Computed values

PET-MAD-S 1.6 (machine-learned potential) predicts that In2CN (P4/mmm) has an E_f of 0.76 eV per atom.